compound	space group	theory	result
CaYRh2	P4/mmm	r²SCAN	ρλ along the worst axis 12.4 ×10⁻¹⁶ Ω m²
LiAmW2O8	P2/c	r²SCAN	electron effective mass in a direction tilted 11 degrees from the c axis 2.0 m_0; electron m* (∥ b) 4.2 m_0; effective electron mass at 11° to the a* axis 14 m_0
Ca2Ru3O8	C2/m	r2SCAN shifted to the HSE06 gap	calculated blueshift of the absorption onset from the bandgap 0.09 eV; E_onset (direct absorption, α = 10/μm) 2.05 eV; ideal PCE at 0.5 μm absorber thickness (direct transitions only) 24.3 %
K2MgU2Te6	C2/m	r2SCAN+rVV10	calculated band gap 0.00 eV